Task: estimate the r2SCAN+rVV10 result for PdHf2 [#139].
Answer: ρ 13.50 g/cm^3, signed distance to the hull of all other phases (positive above) -48 meV per atom, atomisation energy per atom 6.49 eV atom⁻¹ and Fermi-level density of states 0.55 per eV per atom

Q: What does r2SCAN with independent particles and HSE06's gap, where absorption reaches 1 per μm give for Zn5SeS4 [#82]?
A: The photon energy at which the absorption coefficient reaches 1 μm⁻¹ is 3.27 eV.

Task: estimate the G0W0 from r2SCAN, with spin-orbit coupling where it matters, at 300 K result for Ba2TiO4 [P21/c].
Answer: conduction-band density of states mass from G₀W₀ 0.54 m0

Task: estimate the DFT-r2SCAN result for full-Heusler SnMnCu2.
Answer: shear modulus G 31 GPa and modulus of elasticity 84 GPa

Q: What does MPB, on r2SCAN with the gap of HSE06 give for InGeSe3 [#162]?
A: The minimum waveguide pitch (two guides, λ = 1550 nm) is 1308 nm.

Q: What does r2SCAN+U give for V2MnAg2SrO8 [#15]?
A: The shear modulus G is 22 GPa and the modulus of elasticity is 58 GPa.

Q: What does DFT-r2SCAN give for Mn5GeSi2 [#38]?
A: The shear modulus G is 81 GPa and the modulus of elasticity is 204 GPa.

Q: What does HSE06, on the structure from r2SCAN give for MoScO4 [#13]?
A: The high-frequency dielectric constant is 5.37.

Task: estimate the DFT-r2SCAN result for a ReGe2(40-1) slab [#12].
Answer: vacuum work function 4.72 eV

Q: What does r2SCAN+rVV10 give for the (110) surface of As2S5 [Fdd2] (remark: perhaps lowered by a distortion)?
A: The surface energy σ is 0.29 J/m².

Q: What does a fit to the RPA's screening (on r2SCAN's bands) give for Bi2OS2 [#129]?
A: The screening parameter is 1.24 Å⁻¹.

Q: What does r2SCAN+rVV10 give for In3HgAu4 [#25]?
A: The ρ is 13.45 g/cm^3, the signed distance to the hull of all other phases (positive above) is 18 meV per atom, the atomisation energy per atom is 3.18 eV atom⁻¹ and the Fermi-level density of states is 0.31 per eV per atom.

Task: estimate the G0W0 from r2SCAN result for Zr2S [#58].
Answer: inelastic lifetime τ of 2 eV electrons in the G0W0 approximation 6.9 fs, electron λ_inel (2 eV, G₀W₀) 1.8 nm, electron λ_inel (5 eV, G₀W₀) 0.3 nm, G0W0 hole lifetime at 2 eV 3.1 fs and hole IMFP at 2 eV (G0W0) 0.5 nm

Q: What does DFT-r2SCAN give for the (112) surface of YIr2B2C [I4/mmm]?
A: The vacuum work function is 4.52 eV.

Q: What does DFT-r2SCAN give for LiSrCd4 [P-6m2]?
A: The magnetization M is 0.00 μB per atom.

Q: What does r2SCAN+rVV10 give for MnGdSi [#129]?
A: The ρ is 6.80 g/cm^3, the signed distance to the hull of all other phases (positive above) is -36 meV per atom, the atomisation energy per atom is 4.86 eV atom⁻¹ and the Fermi-level density of states is 0.38 per eV per atom.